Formula & System & Functional & Result \\
\hline
aqueous species Sn(C$_3$H$_4$N$_2$)(OH)(H$_2$O)⁺ & distorted trigonal pyramidal, singlet, ligand bound by 1 ring N, protonated at ring N; ligand, in any protonation state: imidazole & ωB97M-V/SMD//B3LYP-D4 with no outer waters & highest occupied orbital eigenvalue ε$_H$ -9.489 eV; LUMO level (possibly a diffuse orbital) 0.577 eV; continuum solvation free energy ΔG$_{solv}$ -270.8 kJ/mol; dipole moment relative to the centre of mass 7.16 D \\
aqueous species AlF(OH)(H$_2$O)$_4$⁺ & six-coordinate octahedral, total spin 0 & ωB97M-V/SMD//B3LYP-D4 with no outer waters & highest occupied orbital eigenvalue ε$_H$ -10.823 eV; LUMO level (possibly a diffuse orbital) 0.385 eV; continuum solvation free energy ΔG$_{solv}$ -346.7 kJ/mol; dipole moment relative to the centre of mass 5.26 D \\
aqueous species Pd(NH$_3$)(OH)(H$_2$O)$_2$⁺ & square-planar coordination, spin singlet & ωB97M-V/SMD//B3LYP-D4 with no outer waters & highest occupied orbital eigenvalue ε$_H$ -9.723 eV; LUMO level (possibly a diffuse orbital) 0.157 eV; continuum solvation free energy ΔG$_{solv}$ -340.9 kJ/mol; dipole moment relative to the centre of mass 9.43 D \\
aqueous species Cu(C$_3$H$_3$NS)(H$_2$O)$_3$⁺ & distorted tetrahedral, singlet, ligand bound by 1 ring N; ligand, in any protonation state: thiazole & ωB97M-V/SMD//B3LYP-D4 with no outer waters & highest occupied orbital eigenvalue ε$_H$ -8.563 eV; LUMO level (possibly a diffuse orbital) 0.498 eV; continuum solvation free energy ΔG$_{solv}$ -246.7 kJ/mol; dipole moment relative to the centre of mass 4.84 D \\
aqueous [Zr(C$_6$H$_6$O$_7$)(H$_2$O)$_5$]²⁺ ion & square antiprismatic, singlet, ligand bound by 1 alcohol O and 2 carboxyl O, protonated at carboxyl O ×2; ligand, in any protonation state: citrate & ωB97M-V/SMD//B3LYP-D4 with no outer waters & highest occupied orbital eigenvalue ε$_H$ -10.057 eV; LUMO level (possibly a diffuse orbital) 0.343 eV; continuum solvation free energy ΔG$_{solv}$ -927.6 kJ/mol; dipole moment relative to the centre of mass 23.34 D \\
[SnF$_2$(H$_2$O)] dissolved in water & distorted trigonal pyramidal, singlet & ωB97M-V/SMD//B3LYP-D4 with no outer waters & highest occupied orbital eigenvalue ε$_H$ -9.903 eV; LUMO level (possibly a diffuse orbital) 0.668 eV; continuum solvation free energy ΔG$_{solv}$ -112.9 kJ/mol; dipole moment 9.49 D \\
[Ta(C$_2$H$_3$O$_2$)$_2$(OH)$_3$] dissolved in water & distorted pentagonal bipyramidal, singlet, ligand bound by 4 carboxyl O; ligand, in any protonation state: acetate & ωB97M-V/SMD//B3LYP-D4 with no outer waters & highest occupied orbital eigenvalue ε$_H$ -11.256 eV; LUMO level (possibly a diffuse orbital) 0.699 eV; continuum solvation free energy ΔG$_{solv}$ -76.2 kJ/mol; dipole moment 5.01 D \\
[Ti(C$_5$H$_8$NO$_2$)(OH)$_3$(H$_2$O)] dissolved in water & distorted octahedral, singlet, ligand bound by 1 amine N and 1 carboxyl O; ligand, in any protonation state: L-prolinate & ωB97M-V/SMD//B3LYP-D4 with no outer waters & highest occupied orbital eigenvalue ε$_H$ -10.157 eV; LUMO level (possibly a diffuse orbital) 0.606 eV; continuum solvation free energy ΔG$_{solv}$ -167.5 kJ/mol; dipole moment 13.46 D \\
[Ni(HO$_2$)$_2$(H$_2$O)$_4$] dissolved in water & octahedral, triplet, ligand bound by 2 O, protonated at O ×2; ligand, in any protonation state: peroxide & ωB97M-V/SMD//B3LYP-D4 with no outer waters & highest occupied orbital eigenvalue ε$_H$ -8.595 eV; LUMO level (possibly a diffuse orbital) 0.682 eV; continuum solvation free energy ΔG$_{solv}$ -177.5 kJ/mol; dipole moment 6.08 D \\
aqueous [Ga(CHN4)(H2O)5]²⁺ & octahedral, singlet, ligand bound by 1 ring N; ligand, in any protonation state: tetrazolate & ωB97M-V/SMD//B3LYP-D4 with no outer waters & highest occupied orbital eigenvalue ε$_H$ -10.876 eV; LUMO level (possibly a diffuse orbital) 0.224 eV; continuum solvation free energy ΔG$_{solv}$ -1084.8 kJ/mol; dipole moment relative to the centre of mass 23.84 D \\
aqueous species LaCl(OH)(H$_2$O)$_7$⁺ & capped square antiprismatic, singlet & ωB97M-V/SMD//B3LYP-D4 with no outer waters & highest occupied orbital eigenvalue ε$_H$ -9.906 eV; LUMO level (possibly a diffuse orbital) 0.349 eV; continuum solvation free energy ΔG$_{solv}$ -393.3 kJ/mol; dipole moment relative to the centre of mass 12.12 D \\
aqueous [TeCl6]²⁻ & octahedral, singlet & ωB97M-V/SMD//B3LYP-D4 with no outer waters & highest occupied orbital eigenvalue ε$_H$ -8.422 eV; LUMO level (possibly a diffuse orbital) -0.183 eV; continuum solvation free energy ΔG$_{solv}$ -644.4 kJ/mol; dipole moment relative to the centre of mass 0.04 D \\
aqueous [Al(C$_6$H$_8$N$_3$O$_2$)(H$_2$O)$_3$]²⁺ ion & octahedral, singlet, ligand bound by 1 amine N, 1 carboxyl O and 1 ring N, protonated at ring N; ligand, in any protonation state: L-histidinate & ωB97M-V/SMD//B3LYP-D4 with no outer waters & highest occupied orbital eigenvalue ε$_H$ -9.264 eV; LUMO level (possibly a diffuse orbital) 0.406 eV; continuum solvation free energy ΔG$_{solv}$ -931.9 kJ/mol; dipole moment relative to the centre of mass 20.88 D \\
aqueous species Fe(C$_6$H$_6$O$_7$)(H$_2$O)$_4$⁺ & octahedral, sextet, ligand bound by 1 alcohol O and 1 carboxyl O, protonated at carboxyl O ×2; ligand, in any protonation state: citrate & ωB97M-V/SMD//B3LYP-D4 with no outer waters & highest occupied orbital eigenvalue ε$_H$ -9.818 eV; LUMO level (possibly a diffuse orbital) -1.146 eV; continuum solvation free energy ΔG$_{solv}$ -405.6 kJ/mol; dipole moment relative to the centre of mass 18.18 D \\
aqueous [Pd(NH$_3$)(H$_2$O)$_3$]²⁺ ion & square-planar coordination, spin singlet & ωB97M-V/SMD//B3LYP-D4 with no outer waters & highest occupied orbital eigenvalue ε$_H$ -10.784 eV; LUMO level (possibly a diffuse orbital) -0.739 eV; continuum solvation free energy ΔG$_{solv}$ -942.7 kJ/mol; dipole moment relative to the centre of mass 2.95 D \\
CH$_6$N⁺ dissolved in water & singlet; ligand, in any protonation state: methylamine & ωB97M-V/SMD//B3LYP-D4 with no outer waters & highest occupied orbital eigenvalue ε$_H$ -13.762 eV; LUMO level (possibly a diffuse orbital) 1.123 eV; continuum solvation free energy ΔG$_{solv}$ -311.2 kJ/mol; dipole moment relative to the centre of mass 2.83 D \\